Calculated properties

1. isolated N adatom on W(110): r²SCAN+rVV10 d(ad–W), shortest, most stable site 1.95 Å, height above the topmost atom of the clean surface at the most stable adsorption site 1.13 Å, Bader charge in the ground-state adsorption site -1.35 e, magnitude of the Hirshfeld atomic spin population N↑ − N↓ of the adatom at the minimum-energy site 0.00 μB